First-principles data

| Crystal | Theory | Shortest distance across [Å] | Interface dipole [eV] |
|---|---|---|---|
| full-Heusler Co2FeAl(111)/rhombohedral Al2O3(0001) junction | r2SCAN+rVV10 | 2.04 | 0.286 |
| hexagonal Co(0001)/rhombohedral InF3(0001) junction | r2SCAN+rVV10 | 2.01 | -0.747 |